Formula	Symmetry	System	Method	Remark	Result
orthorhombic NbWMoC3	Amm2	-	r²SCAN	-	D(E) averaged from about 0.2 eV below to about 0.2 eV above EF 0.479 states/eV per atom; Drude ħω_p (rms average over x, y and z) 4.163 eV; direction-averaged ρλ 11.93 10⁻¹⁶ Ω m²
orthorhombic Mn2RhB2	Cmmm	-	GGA-PBEsol	-	incompressibility 261 GPa
monoclinic Ag3Mg2BiO6	C2/m	-	GGA-PBEsol	-	Debye temperature derived from elastic moduli 318.1 K
orthorhombic Ti2Cr	Cmcm	(001)-plane biaxial strain: -0.5%	r²SCAN	without LO-TO splitting	highest optical phonon frequency at Γ 284 1/cm
tetragonal Mg2YFe2	I4/mmm	-	r²SCAN	-	E_f 0.2 eV/atom
KNa2SbSe3S	Cm	-	r²SCAN	-	transverse sound velocity vt of the polycrystalline aggregate 1.755 km/s; Debye temperature derived from elastic moduli 189.3 K
tetragonal ScSbTe	P4/nmm	-	SOGGA	-	D(E) averaged from about 0.2 eV below to about 0.2 eV above EF 0.409 states/eV per atom
rhombohedral Cs2SnHgBr6	R-3	(0001)-plane biaxial strain: +2.4%	vdW-DF	-	calculated electronic band gap 0.8 eV